Simulation summary

[r2SCANh] ordered Ga0.5Al0.5N (space group #156), in the unit cell of InAlN2: theoretical direct band gap = 2.583 eV
[HSE06@PBE] ZrGe2SiO8 (space group #143): theoretical direct band gap = 5.446 eV